Computed values

Calculations on Na2MgZnAs2 [P-4m2] (+1% biaxial strain in the (001) plane) with PBEsol yield a strain component in the direction normal to (001) of -0.577 %.
Calculations on NiCu2Zn [P4/mmm] (+1.6% biaxial strain in the (001) plane) with PBEsol yield a strain component in the direction normal to (001) of -1.978 %.